Formula; Symmetry; Case; observed; Theory; Remark; Result
PbSe; -; sheet; -; PBEsol; -; hole effective mass (harmonic mean over directions) 0.113 m_0
InGaAl8P10; Cm; -; -; PBE+D3(BJ); -; hole effective mass (harmonic mean over directions) 0.477 m_0
vacancy-ordered double perovskite Cs2SnCl6; Fm-3m; on the lattice of Tl2SnCl6; -; optB88-vdW; doubtful; hole effective mass (harmonic mean over directions) 1.334 m_0
zinc beryllium nitride ZnBe2N2; P-3m1; -; -; PBEsol; -; hole effective mass (harmonic mean over directions) 0.612 m_0
BiSbTe3; -; sheet; -; PBE+D3; -; hole effective mass (harmonic mean over directions) 0.691 m_0
WMo2S4Se2; P3m1; -; -; SCAN; -; hole effective mass (harmonic mean over directions) 0.931 m_0
scandium indium nitride Sc5In2N7; C2/m; -2.25% (001) biaxial strain; -; PW91; doubtful; hole effective mass (harmonic mean over directions) 0.509 m_0
yttrium copper selenide YCuSe2; P21/c; +3% (100) biaxial strain; -; PBEsol; -; "hole effective mass (harmonic mean over directions) 0.284 m_0; E_strain 13.42 meV atom⁻¹; average of the two in-plane principal stresses (tension taken as positive) 3.348 GPa"
Al5P2As2Sb; Imm2; -; -; PBEsol; doubtful; hole effective mass (harmonic mean over directions) 0.397 m_0
gallium aluminum phosphide Ga3AlP4; Amm2; -; -; PBE+D3; doubtful: the cell isn't fully relaxed; hole effective mass (harmonic mean over directions) 0.231 m_0
hafnium zirconium titanium oxide Hf2ZrTiO8; Cm; (010) biaxial strain, ε∥ = -3%, ε⊥ = 0; -; PBE; -; hole effective mass (harmonic mean over directions) 2.525 m_0
strontium lead tin oxide SrPbSn2O6; I-42m; -; -; PBE; -; hole effective mass (harmonic mean over directions) 1.292 m_0
SnSi5C6; Cm; +1.2% (001) biaxial strain; -; PBEsol; -; "hole effective mass (harmonic mean over directions) 0.533 m_0; E_strain 4.011 meV atom⁻¹; average of the two in-plane principal stresses (tension taken as positive) 4.699 GPa"
gallium aluminum oxide GaAl3O6; Cm; -; -; LDA; -; hole effective mass (harmonic mean over directions) 3.872 m_0
Ga2AlN3; P3m1; +2.25% shear strain between [1-100] and [0001]; -; WC; -; hole effective mass (harmonic mean over directions) 0.447 m_0
PbAl2HfO6; Imm2; -; -; PBE; -; hole effective mass (harmonic mean over directions) 1.270 m_0
hafnium zirconium oxide Hf2Zr3O10; I4/mmm; -; -; r2SCAN; -; hole effective mass (harmonic mean over directions) 0.738 m_0
Bi2TiFeO6; Amm2; -; -; r2SCAN; -; "hole effective mass (harmonic mean over directions) 2.349 m_0; largest local spin magnetic moment μ_spin 3.588 μB"
Na3H6TaO7; R3; -; -; PBE; doubtful; hole effective mass (harmonic mean over directions) 4.870 m_0
gallium aluminum phosphide GaAl5P6; Cm; -; -; PBE+D3(BJ); -; hole effective mass (harmonic mean over directions) 0.403 m_0
GeBi3SbSe7; P3m1; -; -; LDA; doubtful: the gap is so narrow that the bands may be inverted; hole effective mass (harmonic mean over directions) 0.180 m_0
molybdenum sulfide MoS2; -; sheet, uniaxial strain εxx = -1.5%, x ∥ shortest lattice vector; -; r2SCAN; doubtful; hole effective mass (harmonic mean over directions) 3.014 m_0
aluminum antimonide AlSb; F-43m; (001) biaxial strain, ε∥ = -4.5%, ε⊥ = 0; unstrained AlSb (zincblende, F-43m): hole mass = 0.4 m_e (300 K); LDA; -; "hole effective mass (harmonic mean over directions) 0.203 m_0; E_strain 51.34 meV atom⁻¹; average of the two in-plane principal stresses (tension taken as positive) -6.929 GPa"
Cs2Tl2Br3Cl3; Fmm2; +1.6% [010] uniaxial strain; -; PBEsol; doubtful; hole effective mass (harmonic mean over directions) 0.526 m_0
cadmium zinc telluride CdZn3Te4; P-43m; -; -; GLLB-SC; -; hole effective mass (harmonic mean over directions) 0.214 m_0
indium oxide In2O3; R-3; sheared by +1.8% between the [0001] and [11-20] axes; -; r2SCAN; doubtful; hole effective mass (harmonic mean over directions) 1.938 m_0
Bi5SbSeTe8; -; sheet, under an in-plane biaxial strain of -1%; -; PBEsol; -; "hole effective mass (harmonic mean over directions) 0.596 m_0; E_strain 1.544 meV atom⁻¹; mean in-plane stress (σxx + σyy)/2 (negative in compression) -0.768 N/m"
Ge3SiO8; C2; +1% (001) biaxial strain; -; LDA; -; "hole effective mass (harmonic mean over directions) 2.458 m_0; E_strain 0.055 meV atom⁻¹; average of the two in-plane principal stresses (tension taken as positive) 0.384 GPa"
CsCdBr3; Pm-3m; on the lattice of CsPbBr3; -; r2SCAN; doubtful; hole effective mass (harmonic mean over directions) 1.605 m_0
BaAlBO3F2; P-62c; +1.5% [0001] uniaxial strain; -; WC; doubtful; hole effective mass (harmonic mean over directions) 4.967 m_0
As3N5; Imm2; -2.4% (100) biaxial strain; -; r²SCAN+rVV10; -; "hole effective mass (harmonic mean over directions) 1.333 m_0; E_strain 9.302 meV atom⁻¹; average of the two in-plane principal stresses (tension taken as positive) -5.464 GPa"
tantalum vanadium oxide TaVO5; Pm; -; -; r2SCAN; -; hole effective mass (harmonic mean over directions) 2.090 m_0